crystal & space group & case & method & result \\
\hline
InF2 & C2/c & holes & r²SCAN + spin-orbit coupling & Seebeck coefficient at room temperature and a carrier concentration of 1e+18 cm⁻³ 568 μV/K; Seebeck coefficient at room temperature and a carrier concentration of 1e+19 cm⁻³ 371 μV/K; Seebeck coefficient at room temperature and a carrier concentration of 1e+20 cm⁻³ 184 μV/K; Seebeck coefficient at room temperature and a carrier concentration of 1e+21 cm⁻³ 41 μV/K \\
orthorhombic SnTe$_{4}$Zr & Cmc2$_{1}$ & free holes & HSE06 + spin-orbit coupling & Seebeck coefficient at room temperature and a carrier concentration of 1e+18 cm⁻³ 364 μV/K; Seebeck coefficient at room temperature and a carrier concentration of 1e+19 cm⁻³ 180 μV/K; Seebeck coefficient at room temperature and a carrier concentration of 1e+20 cm⁻³ 58 μV/K \\